- PbZnS2 (P3m1), neutral Pb vacancy (3-fold site), 32-atom cell: BEEF-vdW (remark: doubtful: the moment doesn't fit the electron count, so bands are partly filled on this k-mesh) net μ$_{spin}$ per cell 1.882 Bohr magnetons, max. atomic spin moment m$_{s}$ 0.327 Bohr magnetons